Task: estimate the r2SCAN+rVV10 result for RbLaPt4 (Pmma).
Answer: volume 20 Å³ per atom

Task: estimate the r²SCAN result for orthorhombic AuBaSi(011) surface (Immm).
Answer: surface energy per unit area 0.5 J/m^2

Q: What does r²SCAN give for BaSrTi2O6 (R3m)?
A: The magnetic moment is 0.0 μB per atom.

Task: estimate the rev-vdW-DF2 result for trigonal Ag2Cl6Hf(10-12) surface (P-31m) (remark: perhaps lowered by a distortion).
Answer: surface energy per unit area 0.1 J/m^2

Task: estimate the PBEsol result for SiO2: α-quartz with 1 F and 2 H added, in charge state −1, structure 5166e2.
Answer: energy difference ΔE with respect to the starting configuration -1.83 eV

Task: estimate the r²SCAN result for tetragonal LaPdSb2 (P4/nmm).
Answer: magnetic moment 0.0 μB per atom

Task: estimate the band alignment in G0W0 (on r2SCAN's bands) result for the (010) surface of stibioclaudetite (SbAsO3) (P21/c).
Answer: G0W0 ionization potential 7.09 eV and G0W0 electron affinity of the most stable surface 1.97 eV

Task: estimate the r²SCAN result for tetragonal In4NiPa2Sb2 (I4/mmm).
Answer: ρ 9.22 g/cc, cohesive energy 3.92 eV per atom and total DOS at the Fermi energy 0.721 per eV per atom